Computed values

(111) surface of silicon with one Cl atop every top-layer Si atom, etch step Cl(g) → Cl (on the site's own Si), with the surface's Si-Si and Si-Si (the named bond) parted, and Si-Cl formed (the first reaction of Cl• near the Si-Si back bond of (*Si)2SiCl2; once the site has reacted with 1 Cl2), 1.15 nm² cell by r²SCAN+rVV10 (remark: not checked against measurements; an adsorbed atom starts beneath the surface; includes the strain of a crowded layer; its electronic state is in doubt; without the halogen atom's spin-orbit coupling) => energy of the product relative to the separated reactants -2.64 eV
SiH2Cl2(ads) → SiH2Cl(ads) + Cl(ads) on WSi2(112) (tetragonal, Si termination, O precoverage 12.9 nm⁻²), 1.24 nm² cell by r²SCAN+rVV10//rev-vdW-DF2 (remark: not checked against measurements; the surface itself rearranges; may include a further rebuilding of the surface) => reaction energy with each species adsorbed separately -0.34 eV
glassy ZrO2, reaction Zr-O + H2S → Zr-SH + H-O of one molecule with one Zr-O bond, at one 1.96 Å bond picked for a low product, with the attacked Zr bonded to 6 O, and the leaving O to 2 Zr at an angle of 146° to the bond by PBE0-D3(BJ) on r²SCAN+rVV10 geometries (remark: the same calculation in r2SCAN+rVV10 missed its lab check on reaction energies; a learned potential made the glass; other bonds change too; the search is unsure in glasses with a metal) => E(product) − E(empty glass) − E(free molecule) 0.03 eV
glassy GeSe2, reaction Ge-Se + H2S → Ge-SH + H-Se of one molecule with one Ge-Se bond, at one 2.39 Å bond picked as typical, with the attacked Ge bonded to 4 Se, and the leaving Se to 1 Se and 1 Ge at an angle of 102° to the bond by rev-vdW-DF2 on r²SCAN+rVV10 geometries (remark: the same calculation in r2SCAN+rVV10 missed its lab check on reaction energies; a learned potential made the glass; includes a lasting rearrangement of the glass) => E(product) − E(empty glass) − E(free molecule) 0.46 eV
reaction CH* → C* + H* on Al/Cu-terminated θ-CuAl2(101) by RPBE//rev-vdW-DF2 (remark: not checked against measurements; the surface itself rearranges) => reaction energy with each species adsorbed separately 0.29 eV
the reaction CH3C(CH2)2NH2* → CH3C(CH)(CH2)NH2* + H* on Pt(111) by optB88-vdW//rev-vdW-DF2 (remark: not checked against measurements) => reaction energy with each species adsorbed separately 0.76 eV
glassy LaAlO3, reaction La-O + HCl → La-Cl + H-O of one molecule with one La-O bond, at one 2.43 Å bond picked as typical, with the attacked La bonded to 8 O, and the leaving O to 4 La at angles of 103°, 105° and 110° to the bond by rev-vdW-DF2 on r²SCAN+rVV10 geometries (remark: the same calculation in r2SCAN+rVV10 missed its lab check on reaction energies; a learned potential made the glass; other bonds change too; the search is unsure in glasses with a metal; the molecule falls apart with no barrier; the attacked bond doesn't fully break; includes a lasting rearrangement of the glass) => E(product) − E(empty glass) − E(free molecule) -0.22 eV
otherwise H-covered Ge(001) with a (2×1) reconstruction, reaction I* + H* → HI(g) (recombinative desorption) at the two atoms of one dimer (Ge-I and Sn-H), 2.56 nm² cell by HSE06-D3(BJ)//r²SCAN+rVV10 with a ωB97M-V cluster correction (remark: not checked against measurements) => ΔE_rxn (separated products) 2.18 eV, energy change of reaction up to the adsorbed products 1.63 eV, energy cost of desorbing the gaseous product from the surface 0.55 eV